Calculated properties

Compound & Space group & Case & Theory & Remark & Result & experiment \\
\hline
tetragonal Ca$_2$Zn$_4$AlGe$_3$ & P$\bar{4}$m2, tetragonal & silver-on-zinc substitution (site 3 of 3), 1 in 16 & HISS & - & density of states within about 0.4 eV of the Fermi level 0.145 states/eV per atom & - \\
rhombohedral CaSnO$_3$ & R$\bar{3}$, rhombohedral & - & RPA@r2SCAN & - & formation energy -2.54 eV/atom & - \\
(11$\bar{2}$0) hexagonal ordered Ba$_{0.5}$Ca$_{0.5}$As surface & P$\bar{6}$m2, hexagonal & 14.2 Å film & r2SCAN+rVV10 & doubtful: it includes the strain energy of another functional's geometry & surface energy 0.92 J/m2 & - \\
Hf6Zr2N & Fm-3m & - & r2SCAN meta-GGA & - & formation energy -0.39 eV/atom & - \\
tetragonal Cs$_2$I$_3$BrF$_2$ & I4mm, tetragonal & - & mTASK & - & computed band gap 2.95 eV & - \\
Sr$_3$PdSn$_3$Bi$_2$ & - & slab cut parallel to the (10$\bar{1}$0) plane, about 14 Å thick (on the ordered crystal's own axes), with Eu for the outermost Sr & DFT (PBEsol) & - & spin polarisation near the Fermi level 71.82 %; largest spin moment on one atom 6.806 μB & - \\
YAlSi2 & P-3m1 & - & MACE-MPA-0 (machine-learned potential) & - & elastic constant C44 50.67 GPa; Poisson's ratio (Hill average) 0.297; longitudinal speed of sound in a polycrystal 6.179 km/s; transverse speed of sound in a polycrystal 3.319 km/s; elastic Debye temperature 408.9 K & - \\
TaWMo & I4mm & (110) surface, 13.5 Å film & MS-PBEl & - & density of states within about 0.2 eV of the Fermi level 0.615 states/eV per atom & - \\
rhombohedral Sc$_2$CS & R$\bar{3}$m, rhombohedral & neutral sulfur monovacancy, 28-atom cell, from the pure elements & PET-OMAD-S (machine-learned potential) & - & formation energy 3.90 eV & - \\
hexagonal ordered GaTe$_{0.5}$S$_{0.5}$ & P6$_3$mc, hexagonal & two-dimensional crystal, 4 layers & HISS+SOC & doubtful & electron affinity 3.46 eV & - \\
SrRuFeGe2 & I-4m2 & neutral Sr vacancy, 25-atom cell, from the pure elements & r2SCAN meta-GGA & - & formation energy 3.29 eV & - \\
tetragonal Cs$_2$MoCl$_4$Br$_2$ & I4/mmm, tetragonal & potassium-on-cesium substitution, 1 in 8 & DFT (PBEsol) & - & density of states within about 0.4 eV of the Fermi level 0.423 states/eV per atom; spin polarisation near the Fermi level 99.54 %; net spin moment of the cell 8 μB; largest spin moment on one atom 1.422 μB & - \\
trigonal RuNiCu$_8$Al$_2$ & P3m1, trigonal & neutral ruthenium-on-copper antisite defect (site 8 of 8), 36-atom cell & HSE03 & - & density of states within about 0.4 eV of the Fermi level 0.386 states/eV per atom & - \\
tetragonal SrTaNO$_2$ & I4cm, tetragonal & - & MS-B86bl & - & computed band gap 1.80 eV & SrTaNO2 (perovskite, I4/mcm): optical gap 2.1 eV (powder, from absorption onset wavelength, diffuse reflectance) \\
hexagonal Sc$_3$RuGa$_2$Zn$_3$ & P$\bar{6}$2m, hexagonal & - & PET-MAD-S 1.6 (machine-learned potential) & - & volume 17.1 Å³/atom & - \\
Cr2ZnC & P63/mmc & neutral C vacancy, 32-atom cell, from the pure elements & MACE-MPA-0 (machine-learned potential) & - & formation energy 1.14 eV & - \\
(110) tetragonal Ni$_5$Cu surface & P4/mmm, tetragonal & 3.5 Å film & HSE12s & doubtful & work function 4.33 eV & - \\
tetragonal Nb$_4$N$_3$ & - & cobalt-on-niobium substitution (4-fold site), 5% Co & HSE06 hybrid DFT & doubtful: the cell isn't fully relaxed & density of states within about 0.4 eV of the Fermi level 0.299 states/eV per atom; spin polarisation near the Fermi level -3.05 %; net spin moment of the cell 1.885 μB; largest spin moment on one atom 2.005 μB & - \\
monoclinic In$_2$AlAs$_3$ & Pm, monoclinic & tin-on-aluminum substitution (site 1 of 2), 1 in 4 & LAK & doubtful: it includes the strain energy of another functional's geometry & substitution energy 1.59 eV & - \\
B3 AlSb & - & sodium-on-aluminum substitution, 1 in 16 & r2SCAN meta-GGA & - & substitution energy 1.85 eV & - \\
triclinic ordered GaSe$_{0.375}$S$_{0.625}$ & P1, triclinic & - & HSE06+D3(BJ) & - & computed widest gap near the Fermi level 2.174 eV; computed gap between filled and empty levels 2.174 eV & - \\
monoclinic Au$_4$In$_3$Sb & Cm, monoclinic & - & TM & doubtful: it includes the strain energy of another functional's geometry & formation energy -0.13 eV/atom & - \\
monoclinic Sc$_6$Te$_3$SeS$_2$ & C2/m, monoclinic & - & PET-OMat-S (machine-learned potential) & - & formation energy -1.47 eV/atom & - \\
MgCu2 & P63/mmc & (10-10) surface, 4.3 Å film & HSE06 hybrid DFT & doubtful: it includes the strain energy of another functional's geometry & surface energy 1.14 J/m2 & - \\